DFT results

Crystal & Case & Functional & Remark & Result \\
\hline
BPSG with an atomic ratio B:P:Si = 3:2:14 (modeled as Si$_{28}$B$_6$P$_4$O$_{75}$) & reaction P-O + HCl → P-Cl + H-O of one molecule with one P-O bond, in the pre-reaction complex at a representative 1.57 Å P–O bond, attacked P coordinated by 4 O, leaving O by 1 P and 1 Si at 123° to the bond & r²SCAN+rVV10 & the glass is a bond-switching model & q$_{Bader}$(attacked P) 3.77 e; Bader effective charge of the departing O atom -1.59 e; AIM charge on the chlorine atom from the reactant molecule -0.47 e; QTAIM charge of the transferred H atom 0.43 e \\
phosphosilicate glass with one P to eight Si (modelled as Si32P4O74) & reaction P-O + H2S → P-SH + H-O of one molecule with one P-O bond, at one 1.56 Å bond picked as typical, with the attacked P bonded to 4 O, and the leaving O to 1 P and 1 Si at an angle of 153° to the bond, in the product & r²SCAN+rVV10 & the glass is a bond-switching model & q$_{Bader}$(attacked P) 3.34 e; Bader effective charge of the departing O atom -1.49 e; AIM charge on the sulfur atom from the reactant molecule -0.43 e; QTAIM charge of the transferred H atom 0.68 e \\